Calculated properties

When Mg2YSi2 in P4/mmm (biaxial ε_∥ = -0.8%, (001) plane) is calculated with mBEEF, the N(E) within ~0.2 eV of E_F is 0.287 states/eV per atom, the energy relative to the unstrained structure is 1.557 meV atom⁻¹ and the mean biaxial stress (tension positive) is -1.463 GPa.
We ran rVV10 on GeSn2Se6 in C2/m and found that its N(E) within ~0.2 eV of E_F is 0.230 states/eV per atom, its G_VRH is 14.40 GPa, its VRH-averaged elastic modulus E is 38.05 GPa and its Poisson's ratio (Hill) is 0.321.
When RbPS2 in Cc is calculated with r2SCAN (remark: doubtful), the orientationally averaged effective hole mass (harmonic average) is 1.528 m_e.
We ran PET-OMat-S (machine-learned potential) on BiSbSe3 in P21/m and found that its E_form is -0.3 eV per atom.